Simulation summary

Ba₃Ni₄O₁₂ [No. 187]; r²SCAN; volume: 14 Å³/atom
AuClF [Ibam]; r2SCAN+rVV10; density: 7.00 g/cm³; energy above competing phases: 60 meV/atom; cohesive energy: 2.68 eV/atom
NaMnNi2P2 [P-3m1]; r²SCAN; calculated band gap: 0.0 eV
K₃AsS₄ [No. 217]; HSE06; calculated least direct gap: 3.24 eV
RbK₅O₂Cl₂ [No. 38]; r2SCAN+rVV10; volume: 27 Å³/atom
Heusler MgNi₂In; PBEsol; density: 7.52 g/cm³; states at Fermi level: 0.57 per eV per atom
Ca₂LaPb [No. 123]; r²SCAN; formation energy: -0.4 eV/atom
K₃CoF₆ [No. 14]; r2SCAN+U; calculated band gap: 2.6 eV
Th(AsO₄)Cl [No. 15]; r²SCAN; volume: 22 Å³/atom
Li2Mg7 [P-31m]; r²SCAN; volume: 21 Å³/atom
RhCuGe [No. 62]; r²SCAN; volume: 13 Å³/atom
NiIrO₃ [No. 2]; r2SCAN+U; formation energy: -1.0 eV/atom